Calculated properties

Mg5VO6 [C2/m], start: r²SCAN
functional: spin-polarised G0W0 from r²SCAN (with PBEsol+U's spin-orbit coupling added)
band gap by G0W0 from r2SCAN with spin-orbit coupling: 3.86 eV
splitting of the conduction edge between the spins by G0W0 from r2SCAN with spin-orbit coupling: 0.00 eV
margin from the conduction edge up to the lowest empty d level by G0W0 from r2SCAN with spin-orbit coupling: 1.45 eV

Zr₄CN₃ [R-3m], compare: mixture
functional: RPBE against the same mixture relaxed again
energy in RPBE above the mixture of its competing phases: 11 meV per atom

InNbO4 [P2/c]
functional: HSE06
magnetic moment: 0.00 μB per atom

filled skutterudite Ru₄CeSb₁₂, (110)-oriented surface
functional: PBEsol
surface energy: 1.46 J/m²

Ta₂S₃ [P2₁/m]
functional: r²SCAN+rVV10
density: 8.67 g/cm³
energy above competing phases: 59 meV/atom
cohesive energy: 6.36 eV/atom
states at Fermi level: 0.45 per eV per atom

Be₁₆Ge₈Si₈SbP₃₁ [P1]
functional: r²SCANh
magnetic moment: 0.00 μB per atom

Ag₃SbS₄ [Pmn2₁], interstitial nitrogen atom
functional: r²SCAN, against HSE06's band edges
defect's donor level, below the conduction-band bottom: 0.54 eV
defect's acceptor level, above the valence-band top: 0.91 eV
defect's deepest level, from the nearer band edge: 0.54 eV

HfZnN₂ [Pna2₁], elements: metals
functional: r2SCAN
energy of the cheapest swap of two unlike atoms: 0.79 eV

Sn₃Cd₃Sm₂ [Pmmm]
functional: r²SCAN+rVV10
volume: 24.3 Å³ per atom

Al₂GaFe₃ [Pmmm]
functional: r2SCAN
formation energy: -0.16 eV per atom

AuSr₂Sb [Fm-3m]
functional: r²SCAN+rVV10
bulk modulus: 43 GPa

Zr2Ni4Zn3 [C2/m]
functional: r2SCAN
formation energy: -0.39 eV per atom

ReSn₈Mg₇Cu₁₆Te₃₂ [I-42m]
functional: r²SCAN+rVV10
formation energy: -0.28 eV per atom

Pb₂Cu₂La₂CaAs₄ [P-3m1]
functional: r2SCAN
volume: 25.1 Å³ per atom

K₂P₃ [Fddd]
functional: r2SCAN
formation energy: -0.57 eV per atom

copper gallium ditelluride [P-4m2]
functional: r2SCAN
bulk modulus: 55 GPa
lab value: CuGaTe2 (chalcopyrite, I-42d): bulk modulus = 44 GPa